Computed values

C_i near SiO2 on polar-face 4H-SiC (model 3), 1.3 Å into the amorphous SiO2 from interface 1, the Si face, (0001), of 4H-SiC against SiO2, bonded to 1 O + 1 Si at charge +2, bonded to 1 O + 2 Si at charge -2; HSE06 (remark: one site in one model; includes a wider rearrangement of the stack; this method missed its lab check); vertical level above valence band of 4H-SiC (charge +1 to 0): 1.13 eV; relaxation energy after the vertical transition (charge +1 to 0): 0.77 eV; vertical level above valence band of 4H-SiC (charge 0 to +1): -0.13 eV; relaxation energy after the vertical transition (charge 0 to +1): 0.49 eV; mass-weighted displacement ΔQ between the charge states (+1/0): 1.4 amu^½ Å